Computed values

harmonic transition-state theory on RPBE//rev-vdW-DF2 gives CH3CH2C(O)CHCHCCH* dissociation to CH3CHC(O)CHCHCCH* + H* at the (110) surface of molybdenum a log10(k_1/s⁻¹), forward step, T = 200 °C of 6.7, a log10(k_1/s⁻¹), forward step, T = 300 °C of 7.8, a log10(k_1/s⁻¹), forward step, T = 400 °C of 8.5, a log₁₀(k_−1/s⁻¹), reverse step, per site with θ = 1 for each reacting adsorbate, T = 300 °C of 6.0 and a log₁₀ of the surface reaction probability per collision from the gas phase at 300 °C of 0.0.
harmonic transition-state theory on r2SCAN+rVV10//rev-vdW-DF2 predicts that CH3CH2OH* dissociation to CH3CHOH* + H* at the (111) surface of rhodium (remark: the same calculation in rev-vdW-DF2 missed its lab check on barriers; the slab's lower magnetic state isn't used) has a log10(k_1/s⁻¹), forward step, T = 200 °C of 7.0, a log10(k_1/s⁻¹), forward step, T = 300 °C of 8.1, a log10(k_1/s⁻¹), forward step, T = 400 °C of 8.8, a log₁₀(k_−1/s⁻¹), reverse step, per site with θ = 1 for each reacting adsorbate, T = 300 °C of 5.8 and a log₁₀ of the surface reaction probability per collision from the gas phase at 300 °C of -0.5.
harmonic transition-state theory on optB88-vdW//rev-vdW-DF2 gives the reaction Al(CH3)ClI* → Al(CH3)Cl* + I* on Al-terminated Al3Ti(110) (remark: the same calculation in rev-vdW-DF2 missed its lab check on barriers) a log10(k_1/s⁻¹), forward step, T = 200 °C of 11.9, a log10(k_1/s⁻¹), forward step, T = 300 °C of 12.0, a log10(k_1/s⁻¹), forward step, T = 400 °C of 12.0, a log₁₀(k_−1/s⁻¹), reverse step, per site with θ = 1 for each reacting adsorbate, T = 300 °C of 12.2 and a log₁₀ of the surface reaction probability per collision from the gas phase at 300 °C of 0.0.
harmonic transition-state theory on RPBE//rev-vdW-DF2 predicts that scission of surface-bound RuH(PF2)2(PF3) into surface-bound RuH(PF2)(PF3) and PF2 on Ru(0001) (remark: an earlier saddle may be higher) has a log10(k_1/s⁻¹), forward step, T = 200 °C of 4.8, a log10(k_1/s⁻¹), forward step, T = 300 °C of 6.1, a log10(k_1/s⁻¹), forward step, T = 400 °C of 7.0 and a log₁₀(k_−1/s⁻¹), reverse step, per site with θ = 1 for each reacting adsorbate, T = 300 °C of 7.8.
harmonic transition-state theory on r2SCAN+rVV10//rev-vdW-DF2 gives BH2N(CH3)2* dissociation to BHN(CH3)2* + H* at the (110) surface of tungsten (remark: the same calculation in rev-vdW-DF2 missed its lab check on barriers) a log10(k_1/s⁻¹), forward step, T = 200 °C of 10.0, a log10(k_1/s⁻¹), forward step, T = 300 °C of 10.7, a log10(k_1/s⁻¹), forward step, T = 400 °C of 11.2, a log₁₀(k_−1/s⁻¹), reverse step, per site with θ = 1 for each reacting adsorbate, T = 300 °C of 8.2 and a log₁₀ of the surface reaction probability per collision from the gas phase at 300 °C of 0.0.
harmonic transition-state theory on r2SCAN+rVV10//rev-vdW-DF2 predicts that the reaction C2H4* → 2 CH2* on Al-terminated θ-CuAl2(001) (remark: the same calculation in rev-vdW-DF2 missed its lab check on barriers; the surface itself rearranges) has a log10(k_1/s⁻¹), forward step, T = 200 °C of -6.3, a log10(k_1/s⁻¹), forward step, T = 300 °C of -2.9, a log10(k_1/s⁻¹), forward step, T = 400 °C of -0.4, a log₁₀(k_−1/s⁻¹), reverse step, per site with θ = 1 for each reacting adsorbate, T = 300 °C of -11.0 and a log₁₀ of the surface reaction probability per collision from the gas phase at 300 °C of -7.3.
harmonic transition-state theory on rev-vdW-DF2 gives IrCl3* dissociation to IrCl2* + Cl* at the (111) surface of iridium (remark: this method missed its lab check on barriers; it probably has a faster way to split) a log10(k_1/s⁻¹), forward step, T = 200 °C of 9.5, a log10(k_1/s⁻¹), forward step, T = 300 °C of 10.1, a log10(k_1/s⁻¹), forward step, T = 400 °C of 10.5 and a log₁₀ of the surface reaction probability per collision from the gas phase at 300 °C of 0.0.
harmonic transition-state theory on optB88-vdW//rev-vdW-DF2 gives the reaction Al(CH2CHCH2)(N(CH3)2)2* → Al(N(CH3)2)2* + CH2CHCH2* on Al/Rh-terminated RhAl(110) (remark: the same calculation in rev-vdW-DF2 missed its lab check on barriers) a log10(k_1/s⁻¹), forward step, T = 200 °C of 5.2, a log10(k_1/s⁻¹), forward step, T = 300 °C of 6.7, a log10(k_1/s⁻¹), forward step, T = 400 °C of 7.7, a log₁₀(k_−1/s⁻¹), reverse step, per site with θ = 1 for each reacting adsorbate, T = 300 °C of 3.6 and a log₁₀ of the surface reaction probability per collision from the gas phase at 300 °C of 0.0.
harmonic transition-state theory on optB88-vdW//rev-vdW-DF2 gives the surface reaction Co(CH2CHCH)(CO)3_ads → Co(CO)3_ads + CH2CHCH_ads on CoSi2(111), Si termination (remark: the same calculation in rev-vdW-DF2 missed its lab check on barriers; further bonds break past the saddle) a log10(k_1/s⁻¹), forward step, T = 200 °C of 9.0, a log10(k_1/s⁻¹), forward step, T = 300 °C of 9.6, a log10(k_1/s⁻¹), forward step, T = 400 °C of 10.1 and a log₁₀(k_−1/s⁻¹), reverse step, per site with θ = 1 for each reacting adsorbate, T = 300 °C of 3.4.
harmonic transition-state theory on rev-vdW-DF2 gives the reaction star-C4* → CCC* + C* on Al-terminated Al3Ta(110) (star-C4: three bare carbon atoms around a fourth) (remark: this method missed its lab check on barriers) a log10(k_1/s⁻¹), forward step, T = 200 °C of 1.6, a log10(k_1/s⁻¹), forward step, T = 300 °C of 3.6, a log10(k_1/s⁻¹), forward step, T = 400 °C of 5.1 and a log₁₀(k_−1/s⁻¹), reverse step, per site with θ = 1 for each reacting adsorbate, T = 300 °C of -0.2.